Computed values

corundum (Al2O3), (Ge(Al) + Ge(Al)) complex, charge 0, atom: O with 2 Al at 1.83 to 1.87 Å and 1 Ge at 1.91 Å, 1.9 Å from the defect | PBEsol ΔSCF on r2SCAN geometries (remark: such values missed their lab check) | O 1s binding energy shift with respect to the pristine bulk -0.33 eV
(001)-oriented monoclinic HfO2 between two (111)-oriented TiN electrodes, O atom (bonded to 3 Hf at 2.02 to 2.20 Å; 2.4 Å from the defect's centre; 3.2 Å into the monoclinic HfO2(001) from the electrode's outer plane) at an O vacancy (0.9 Å outside the electrode's outer plane) in a stack | PBEsol ΔSCF on r2SCAN geometries (remark: atoms' shifts narrowly missed their lab check; one small model of the interface; the shift's zero is unsure by a few tenths of an eV) | ΔBE(O 1s) vs. the defect-free m-HfO2(001) mean at 3–5.5 Å from the metal -0.29 eV | O 1s ΔBE, initial-state part (ref. mean line 3–5.5 Å from the metal in defect-free m-HfO2(001)) -0.15 eV | final-state contribution to the O 1s core-level shift relative to the average line 3 to 5.5 Å from the metal in defect-free monoclinic HfO2(001) -0.14 eV
hydroxylated hexagonal La2O3(0001), with 10.0 OH per nm², surface O atom (bonded to 5 La; 3.3 Å below the adsorbate-free surface's top heavy atom) beside the adsorbed product of the step O-H* + AlMe3 → O-AlMe2* + CH4, coverage 0.83 per nm² | PBEsol ΔSCF on r2SCAN+rVV10 geometries (remark: its lab check passed, but had no case like this; one of several forms of this termination; the surface is metastable, as it has a lower form; the substrate's O line converged slowly; the product may have lower forms; a little less sure, as it converged slowly) | XPS chemical shift of O 1s from the substrate component -0.45 eV
amorphous In-Ga-Zn oxide (In:Ga:Zn = 1:4:1), O atom (of a hydroxyl; neighbours Ga at 1.89 Å (which has 3 O), In at 2.22 Å (6 O); H at 0.983 Å; 0.98 Å from the defect) at an O vacancy holding two H (charge +2; as one H on metal and a hydroxyl; the missing O was bonded to 3 Ga; nearest metals Ga at 1.5 Å, Zn at 2.9 Å, Ga at 3.0 Å, Ga at 3.0 Å and Ga at 3.0 Å) | r2SCAN ΔSCF (remark: a learned potential made the glass; includes a lasting rearrangement of the glass; without the cell's charged background, about 0.2 eV higher per unit of positive charge) | E_B(O 1s) − ⟨E_B(O 1s, defect-free film)⟩ 0.89 eV
zircon-type HfSiO4, (La(Hf) + Si(Hf)) complex, charge -1, atom: O with 1 Si at 1.60 Å and 1 Hf at 2.11 Å, 2.7 Å from the defect | PBEsol ΔSCF on r2SCAN geometries (remark: such values missed their lab check) | O 1s binding energy shift with respect to the pristine bulk -1.33 eV
amorphous multicomponent oxide with In, Ga and Zn cations in a mole ratio of 3:2:1, O atom (neighbours Ga at 1.88 Å (which has 4 O), Ga at 2.01 Å (5 O), In at 2.13 Å (5 O), In at 2.48 Å (5 O); 3.34 Å from the defect) at an O vacancy holding one H (charge +1; as H on metal; the missing O was bonded to 1 In, 1 Ga and 2 Zn; nearest metals In at 2.0 Å, Zn at 2.1 Å, Zn at 2.3 Å, Ga at 2.5 Å and In at 3.6 Å) | HSE06 ΔSCF on r2SCAN geometries (remark: not checked against measurements; a learned potential made the glass; includes a lasting rearrangement of the glass; without the cell's charged background, about 0.2 eV higher per unit of positive charge) | E_B(O 1s) − ⟨E_B(O 1s, defect-free film)⟩ 0.94 eV
(101) surface of α-cristobalite SiO2 with a single-silanol density of 4.9 nm⁻², O atom (in C2H5OSb; bonded to C and Sb) of the adsorbed product of the step O-Sb(OEt)2* + H → O-Sb(OEt)* + EtOH (earlier: Sb(OEt)3 binds at O-H and loses OEt as EtOH), coverage 0.61 per nm² | HSE06 ΔSCF on r2SCAN+rVV10 geometries (remark: not checked against measurements; the product may have lower forms; less sure, as electrons probably drifted into a level that the hole pulls down) | core-level O 1s binding-energy shift (relative to O bonded to C and Sb in gaseous Sb(OEt)3) -0.28 eV
amorphous In-Ga-Zn oxide (In:Ga:Zn = 2:3:1), O atom (of a hydroxyl; neighbours Ga at 2.00 Å (which has 5 O), In at 2.14 Å (6 O); H at 1.022 Å; 1.02 Å from the defect) at interstitial H (charge -1; as a hydroxyl; nearest metals In at 2.3 Å, Ga at 2.5 Å, Ga at 2.6 Å, Ga at 2.7 Å and Zn at 3.0 Å) | HSE06 ΔSCF on r2SCAN geometries (remark: a learned potential made the glass; metals trap two of the electrons, and in HSE06 such forms are almost never as stable as charge +1; includes a lasting rearrangement of the glass; without the cell's charged background, about 0.2 eV higher per unit of positive charge) | E_B(O 1s) − ⟨E_B(O 1s, defect-free film)⟩ -0.08 eV
amorphous multicomponent oxide with In, Ga and Zn cations in a mole ratio of 1:1:4, O atom (neighbours Zn at 1.86 Å (which has 2 O), Zn at 1.94 Å (4 O), In at 2.06 Å (5 O); 3.39 Å from the defect) at an O vacancy holding one H (charge -1; as H on metal; the missing O was bonded to 1 In and 3 Zn; nearest metals Zn at 1.7 Å, Zn at 1.9 Å, Zn at 2.0 Å, In at 2.4 Å and Zn at 3.6 Å) | r2SCAN ΔSCF (remark: not checked against measurements; a learned potential made the glass; it may ionize in a larger cell; metals trap two of the electrons, and in HSE06 such forms are almost never as stable as charge +1; includes a lasting rearrangement of the glass; without the cell's charged background, about 0.2 eV higher per unit of positive charge) | E_B(O 1s) − ⟨E_B(O 1s, defect-free film)⟩ -0.83 eV
Cu(111) (clean surface), O atom (in C3NiO3; bonded to C; one of 3 alike) of the adsorbed product of the step Ni(CO)4 → Ni(CO)3* + CO*, coverage 1.14 per nm² | r2SCAN ΔSCF on r2SCAN+rVV10 geometries (remark: not checked against measurements; the product may have lower forms) | BE(O 1s) + Φ(adsorbate-free surface) − BE(O 1s, O bonded to C in Ni(CO)4 gas) -3.00 eV | O 1s BE shift, initial-state part (adsorbate-free surface WF added, reference: O bonded to C in gas-phase Ni(CO)4) -0.29 eV | O 1s BE shift due to final-state effects, referenced to O bound to C in Ni(CO)4 vapor (WF of the adsorbate-free surface added to the BE) -2.71 eV
hydroxylated monoclinic HfO2(-111), with 2.3 terminal OH and 2.3 bridging OH per nm², O atom (in C3H8AlO2; bonded to H and Al) of the adsorbed product of the step O-AlMe(OiPr)* + H2O → O-Al(OH)(OiPr)* + CH4 (earlier: AlMe2(OiPr) monomer binds at O-H and loses Me as CH4), coverage 0.76 per nm² | HSE06 ΔSCF on r2SCAN+rVV10 geometries (remark: not checked against measurements; the product may have lower forms) | O 1s binding energy shift relative to O bonded to 2 H in gas-phase H2O -2.97 eV
hydroxylated anatase TiO2(001), with 4.7 terminal OH per nm², O atom (in C4H10AlO; bonded to C and Al; accepting an H bond from O) of the adsorbed product of the step O-H* + AlMe2(OiPr) → O-AlMe(OiPr)* + CH4, coverage 0.78 per nm² | PBEsol ΔSCF on r2SCAN+rVV10 geometries (remark: not checked against measurements; the real surface's full reconstruction is left out; the product may have lower forms) | O 1s binding energy shift relative to O bonded to C and Al in gas-phase AlMe2(OiPr) 0.08 eV
Si(001) with an overlayer of SiO2, O atom (bonded to 2 Si at 1.61 to 1.63 Å with an angle of 147°; 3.1 Å from the defect's centre; 1.0 Å into the Si from the interface) at a Si dangling bond (backed by three Si, a model of the Pb1 centre) with B in place of the Si (charge 0; 1.1 Å into the Si from the interface) in a stack | r2SCAN ΔSCF on HSE06 geometries (remark: atoms' shifts narrowly missed their lab check; one small model of the interface) | O 1s core-level shift relative to the same atom in the defect-free structure -0.18 eV
amorphous In-Zn oxide (In:Zn = 2:1), O atom (neighbours In at 2.11 Å (which has 6 O), In at 2.11 Å (4 O), In at 2.12 Å (5 O), In at 2.44 Å (6 O); 2.63 Å from the defect) at interstitial H (charge -1; as H on metal; nearest metals In at 1.8 Å, In at 1.9 Å, In at 3.0 Å, In at 3.4 Å and Zn at 3.7 Å) | LAK ΔSCF on r2SCAN geometries (remark: not checked against measurements; a learned potential made the glass; usually not the lowest form at this charge; includes a lasting rearrangement of the glass; without the cell's charged background, about 0.2 eV higher per unit of positive charge) | E_B(O 1s) − ⟨E_B(O 1s, defect-free film)⟩ 0.12 eV
amorphous multicomponent oxide with In, Ga and Zn cations in a mole ratio of 3:1:1, O atom (neighbours Zn at 1.89 Å (which has 4 O), In at 2.19 Å (6 O), In at 2.21 Å (5 O), In at 2.27 Å (5 O); 3.0 Å from the defect) at an O vacancy (charge 0; the missing O was bonded to 3 In and 1 Zn; nearest metals In at 2.0 Å, In at 2.1 Å, Zn at 2.5 Å, In at 2.7 Å and Zn at 2.9 Å) | r2SCAN ΔSCF (remark: not checked against measurements; a learned potential made the glass; it may ionize in a larger cell) | E_B(O 1s) − ⟨E_B(O 1s, defect-free film)⟩ -0.25 eV
ordered Hf0.5Zr0.5O2 (Pc), (Ga(Hf) + Ga(Hf)) complex, polar orthorhombic phase, Hf and Zr in alternate (001) planes, charge -2, atom: O with 1 Ga at 1.92 Å and 2 Zr at 2.02 to 2.16 Å, 1.9 Å from the defect | PBEsol ΔSCF on r2SCAN geometries (remark: such values missed their lab check) | O 1s BE shift referenced to the same crystallographic site in the pristine host -0.97 eV | O 1s core-level binding energy shift relative to the average over O sites in the perfect crystal -0.74 eV
amorphous In-Zn mixed oxide with a molar In-to-Zn ratio of 5:1, O atom (neighbours Zn at 2.03 Å (which has 4 O), In at 2.15 Å (6 O), In at 2.15 Å (6 O), In at 2.39 Å (6 O)), defect-free, quenched sample 4 | HSE06 ΔSCF on r2SCAN geometries (remark: not checked against measurements; a learned potential made the glass) | E_B(O 1s) − ⟨E_B(O 1s, defect-free film)⟩ -0.20 eV
surface-hydroxylated m-ZrO2(001) (7.5 OH_br/nm²), O atom (in C2H3O2; bonded to C; accepting 2 H bonds from O) of reacted acetic acid (split into C2H3O2 (on Zr) and H (on O)), coverage 0.93 per nm² | PBEsol ΔSCF on r2SCAN+rVV10 geometries (remark: not checked against measurements; other products may be lower) | O 1s binding energy shift relative to O bonded to C in gas-phase AcOH -1.63 eV
amorphous In-Zn mixed oxide with a molar In-to-Zn ratio of 1:5, O atom (neighbours Zn at 1.90 Å (which has 3 O), Zn at 2.02 Å (4 O), Zn at 2.09 Å (4 O), In at 2.24 Å (5 O); 2.25 Å from the defect) at an O vacancy holding one H (charge +1; as H on metal; the missing O was bonded to 4 Zn; nearest metals Zn at 1.9 Å, Zn at 2.0 Å, Zn at 2.1 Å, Zn at 2.1 Å and Zn at 3.5 Å) | LAK ΔSCF on r2SCAN geometries (remark: not checked against measurements; a learned potential made the glass; without the cell's charged background, about 0.2 eV higher per unit of positive charge) | E_B(O 1s) − ⟨E_B(O 1s, defect-free film)⟩ 0.25 eV
amorphous Ga-Zn oxide (Ga:Zn = 2:1), O atom (neighbours Ga at 1.87 Å (which has 4 O), Ga at 1.89 Å (4 O), Zn at 1.99 Å (4 O)), defect-free, quenched sample 8 | r2SCAN ΔSCF (remark: not checked against measurements; a learned potential made the glass) | E_B(O 1s) − ⟨E_B(O 1s, defect-free film)⟩ 0.19 eV
amorphous In-Ga-Zn oxide (In:Ga:Zn = 1:3:2), O atom (neighbours Ga at 1.83 Å (which has 4 O), Ga at 1.88 Å (4 O), Zn at 2.03 Å (4 O)), defect-free, quenched sample 6 | HSE06 ΔSCF on r2SCAN geometries (remark: not checked against measurements; a learned potential made the glass) | E_B(O 1s) − ⟨E_B(O 1s, defect-free film)⟩ 0.14 eV
Si(001) with an overlayer of Si4O5N2, O atom (bonded to 3 Si at 1.75 to 1.85 Å; 0.1 Å from the defect's centre; 0.3 Å into the amorphous Si4O5N2 from the interface) at an N vacancy (charge +1; 0.4 Å into the amorphous Si4O5N2 from the interface) in a stack | HSE06 ΔSCF (remark: atoms' shifts narrowly missed their lab check; one small model of the interface; atoms move off their sites) | O 1s BE shift (reference: mean peak position inside the amorphous Si4O5N2, defect absent) 1.34 eV
amorphous Ga-Zn mixed oxide with a molar Ga-to-Zn ratio of 5:1, O atom (neighbours Ga at 1.92 Å (which has 5 O), Ga at 1.96 Å (5 O), Zn at 1.96 Å (4 O), Zn at 2.18 Å (4 O); 2.53 Å from the defect) at interstitial H (charge -1; as H on metal; nearest metals Zn at 1.7 Å, Ga at 1.7 Å, Zn at 2.8 Å, Ga at 3.1 Å and Ga at 3.1 Å) | r2SCAN ΔSCF (remark: not checked against measurements; a learned potential made the glass; usually not the lowest form at this charge; without the cell's charged background, about 0.2 eV higher per unit of positive charge) | E_B(O 1s) − ⟨E_B(O 1s, defect-free film)⟩ -0.86 eV
bilayer of a-HfO2 on top of a-InGaZnO4, O atom (bonded to 1 Sn at 2.07 Å and 3 In at 2.11 to 2.35 Å; bonded to the added Sn; 3.3 Å into the amorphous InGaZnO4 from the interface) at Sn on Ga's site (charge +1; 3.3 Å into the amorphous InGaZnO4 from the interface) in a stack | PBEsol ΔSCF on HSE06 geometries (remark: atoms' shifts narrowly missed their lab check; one small model of the interface; includes a wider rearrangement of the stack) | O 1s BE shift (reference: mean peak position inside the amorphous InGaZnO4, defect absent) 0.32 eV | initial-state O 1s CLS vs. the mean line of the defect-free a-InGaZnO4 interior 0.46 eV | core-hole relaxation contribution to the O 1s chemical shift vs. the defect-free a-InGaZnO4 interior average -0.14 eV